Task: estimate the PET-OMat-S (machine-learned potential) result for a neutral selenium vacancy (VSe) (site 4 of 8) in monoclinic NbWMo₂Se₈ (Cm) (24-atom host supercell, chemical potentials taken from the elemental phases) (remark: doubtful: it includes the strain energy of another functional's geometry).
Answer: formation energy 3.06 eV

Task: estimate the r2SCAN result for gold on the niobium site (AuNb) (11-fold site) in orthorhombic pentaniobium trisilicide (Fmmm) (1 of 20 replaced) (remark: doubtful).
Answer: substitution energy 2.40 eV

Task: estimate the PET-OMAD-S (machine-learned potential) result for a (100) slab of monoclinic InGa₃Al₂N₆ (C2) (14.4 Å thick).
Answer: surface energy 1.99 J/m2

Q: What does PBEsol+DMFT give for the (110) surface of Zr2TaFe (P4mm) (8.8 Å film)?
A: The calculated band gap is 0.00 eV.

Task: estimate the r2SCAN result for a (010) slab of monoclinic CaMnF₆ (C2/m) (8.6 Å thick).
Answer: electron affinity 6.26 eV

Task: estimate the HSE12+SOC result for a (11-20) film of MgZnIn (ca. 9 Å thick, outermost indium exchanged for aluminum).
Answer: work function 4.18 eV

Task: estimate the HISS result for lithium on the gallium site (LiGa) (5-fold site) in tetragonal La₂Au₄ZnGa₃ (P4̄m2) (1 of 12 replaced).
Answer: density of states within about 0.4 eV of the Fermi level 0.446 states/eV per atom

Task: estimate the PBEsol result for a (100) slab of tetragonal Hf₂In₄Ga (P4/mbm) (10.0 Å thick).
Answer: surface energy 1.45 J/m2

Task: estimate the HSE06 result for monoclinic Cs₂ZnSnTe₂Se₂ (C2).
Answer: mean distance from Te to its 2 nearest neighbours 2.743 Å and mean distance from Se to its 2 nearest neighbours 2.559 Å

Q: What does PET-OMat-S (machine-learned potential) give for a neutral W vacancy (4-fold site) in W3RhB3 (Cmcm) (42-atom cell, from the pure elements)?
A: The formation energy is 2.05 eV.

Task: estimate the rigid-ion Morse (force field) result for a (100) slab of monoclinic Mg₂Sn₂GeO₈ (C2/m) (10.0 Å thick).
Answer: surface energy 0.86 J/m2

Q: What does r2SCAN give for iodine on the tellurium site (ITe) in trigonal Ni₂AgTe₃ (P3̄m1) (1 of 18 replaced)?
A: The substitution energy is 0.07 eV.

Q: What does r2SCAN give for molybdenum on the cadmium site (MoCd) in chalcopyrite cadmium tin arsenide (1 of 8 replaced)?
A: The lattice constant a is 6.106 Å, the lattice constant c is 12.08 Å, the mean distance from the doped site to its 4 nearest neighbours is 2.441 Å and the change in volume per atom is -0.848 %.

Q: What does r2SCAN give for the (110) surface of anatase HfO2 (I41/amd) (8.4 Å film)?
A: The ionization energy is 6.61 eV.

Task: estimate the SevenNet-0 (machine-learned potential) result for a (110) slab of tetragonal Hf₂VC₃ (I4/mmm) (6.7 Å thick).
Answer: surface energy 1.45 J/m2

Task: estimate the HSE06 result for the (100) surface of TaIr5 (Cmmm) (3.9 Å film).
Answer: density of states within about 0.2 eV of the Fermi level 0.873 states/eV per atom

Task: estimate the r2SCAN result for the (10-10) surface of Y3Rh2NiIn3 (P-62m) (12.8 Å film).
Answer: work function 3.35 eV

Task: estimate the r²SCAN+SOC result for tellurium on the selenium site (TeSe) in trigonal Y₃Se₂ (P3̄m1) (1 of 14 replaced) (remark: doubtful: it includes the strain energy of another functional's geometry).
Answer: substitution energy 1.23 eV

Q: What does HSE06 give for tin on the tellurium site (SnTe) in stannite Cu₂ZnSiTe₄ (I4̄2m) (1 of 16 replaced)?
A: The calculated gap between filled and empty levels is 0.000 eV.

Task: estimate the r2SCAN result for La8SiSb5Bi2 (Ibam) (close pair).
Answer: shortest distance between the two Si atoms 4.625 Å

Task: estimate the LDA result for tetragonal YGa₅Al (P4/mmm).
Answer: density of states within about 0.4 eV of the Fermi level 0.386 states/eV per atom

Task: estimate the PBEsol result for a neutral nitrogen interstitial (Nᵢ) in monoclinic PdAu₃Al (C2/m) (30-atom simulation cell).
Answer: density of states within about 0.4 eV of the Fermi level 0.299 states/eV per atom

Task: estimate the LC-ωPBE result for Se substituting for O (4-fold site) in hexagonal La2O3 (P-3m1) (1 in 27).
Answer: calculated widest gap near the Fermi level 9.711 eV and calculated gap between filled and empty levels 9.711 eV
As measured, undoped La2O3 (P-3m1) has a band gap of 6.0 eV (indirect, approximate).

Q: What does HSE06 give for germanium on the arsenic site (GeAs) in tetragonal BaRu₂AsP (I4mm) (1 of 5 replaced)?
A: The substitution energy is 0.78 eV.

Task: estimate the optB88-vdW result for a (112̄0) slab of trigonal CaY₂Te₃ (P3̄m1) (10.9 Å thick).
Answer: work function 3.18 eV

Task: estimate the PBEsol result for zirconium on the titanium site (ZrTi) in cubic Ti₂WAl (Fm3̄m) (1 of 16 replaced).
Answer: substitution energy 0.50 eV

Task: estimate the r2SCAN result for hexagonal CaScB₄ (P6/mmm).
Answer: lattice constant a 3.191 Å and lattice constant c 7.541 Å

Task: estimate the PBEsol result for SnGe2Si13 (Cm).
Answer: lattice constant a 12.85 Å, lattice constant b 7.782 Å and lattice constant c 9.311 Å

Q: What does BEEF-vdW give for LuScNiGa (I4/mmm)?
A: The density of states within about 0.4 eV of the Fermi level is 0.619 states/eV per atom.

Q: What does r²SCAN+rVV10 give for aluminum on the indium site (AlIn) in cubic MgCu₄In (F4̄3m) (1 of 4 replaced)?
A: The substitution energy is -0.01 eV.

Q: What does r²SCAN+rVV10 give for triclinic CoAl₃ (P1̄)?
A: The density of states within about 0.4 eV of the Fermi level is 0.261 states/eV per atom.

Task: estimate the LDA result for Pb substituting for Ge in chalcopyrite CdGeP2 (I-42d) (1 in 8).
Answer: calculated widest gap near the Fermi level 0.438 eV and calculated gap between filled and empty levels 0.438 eV
Experiment gives CdGeP2 (chalcopyrite, I-42d) a band gap of 1.72 eV (300 K, direct, undoped).